{"formula": "(100) RhNiP surface", "sg": "P4/nmm, #129", "case": "8.7 Å thick layer", "xc": "hybrid DFT (HSE06)", "WF [eV]": 5.04}
{"formula": "(11-20) VW2CN2 surface", "sg": "P-6m2, #187", "case": "5.7 Å thick layer", "xc": "DFT (r2SCAN)", "WF [eV]": 4.64}
{"formula": "MnAu2Zn", "case": "(110) film, about 9 Å thick", "xc": "DFT (PBEsol)", "WF [eV]": 4.65}
{"formula": "(101) Co5CuGa4 surface", "sg": "P4/mmm, #123", "case": "11.1 Å thick layer", "xc": "DFT (PBEsol)", "WF [eV]": 4.15}
{"formula": "(110) Sc2W2C3 surface", "sg": "C2/m, #12", "case": "9.1 Å thick layer", "xc": "DFT (r2SCAN)", "WF [eV]": 2.80}
{"formula": "TaWS3Se", "case": "sheet", "xc": "DFT (PBEsol)", "remark": "doubtful", "WF [eV]": 5.53}
{"formula": "MgTaRu2", "sg": "Fm-3m", "case": "(110) surface, 8.8 Å film", "xc": "HLE17", "WF [eV]": 4.81}
{"formula": "TaNbN", "sg": "P21/m", "case": "(010) surface, 6.2 Å film", "xc": "DFT (r2SCAN)", "WF [eV]": 3.58}